harmonic transition-state theory on rev-vdW-DF2 gives the elementary step CH2C(O)CCHC* + * → CHC(O)CCHC* + H* on Ir(100) (remark: this method missed its lab check on barriers) a 200 °C forward rate constant, log10(k/s⁻¹) of 10.9, a 300 °C forward rate constant, log10(k/s⁻¹) of 11.4, a 400 °C forward rate constant, log10(k/s⁻¹) of 11.8 and a common logarithm of the rate constant of the back reaction in s⁻¹ per site, at 300 °C and unit coverages of 6.4.
harmonic transition-state theory on rev-vdW-DF2 predicts that the reaction BHOC(CF3)(CHC(CF3)(O))* → BOC(CF3)(CHC(CF3)(O))* + H* on Rh(100) (remark: this method missed its lab check on barriers) has a 200 °C forward rate constant, log10(k/s⁻¹) of 10.9, a 300 °C forward rate constant, log10(k/s⁻¹) of 11.3, a 400 °C forward rate constant, log10(k/s⁻¹) of 11.6 and a common logarithm of the rate constant of the back reaction in s⁻¹ per site, at 300 °C and unit coverages of 4.3.
harmonic transition-state theory on optB88-vdW//rev-vdW-DF2 predicts that the elementary step HCOOH* → COOH* + H* on (CH3)3CN-covered Mo(110) with 1.7 preadsorbed (CH3)3CN per nm² (1.75 nm² surface supercell) (remark: the same calculation in rev-vdW-DF2 missed its lab check on clean surfaces' barriers) has a 200 °C forward rate constant, log10(k/s⁻¹) of 10.2, a 300 °C forward rate constant, log10(k/s⁻¹) of 10.8, a 400 °C forward rate constant, log10(k/s⁻¹) of 11.2 and a common logarithm of the rate constant of the back reaction in s⁻¹ per site, at 300 °C and unit coverages of 5.1.